First-principles data

Calculations on Al2GaCa in Pnma, No. 62 with PBEsol yield a formation energy of -0.31 eV per atom.

With PBEsol, we obtain for TiTl2LiCl6 in P-3m1, No. 164 a formation energy of -1.45 eV per atom.